Simulation summary

1. interstitial C near the interface of SiO2 on the polar faces of 4H-SiC, 0.9 Å into the amorphous SiO2 from interface 2, the C face, (000-1), of 4H-SiC against SiO2, bonded to 2 O + 1 Si at charge +1, bonded to 2 O + 2 Si at charge -2: HSE06 (remark: one site in one model; one charge is only metastable; includes a wider rearrangement of the stack; the defect moves or rebonds away from this site; not converged with the cell's size; its depth differs with its charge; this method missed its lab check) transition level above valence band of 4H-SiC (-1/-2) 3.92 eV, transition level below conduction band of 4H-SiC (-1/-2) -0.79 eV, transition level above valence band of amorphous SiO2 (-1/-2) 6.23 eV, transition level below conduction band of amorphous SiO2 (-1/-2) 1.24 eV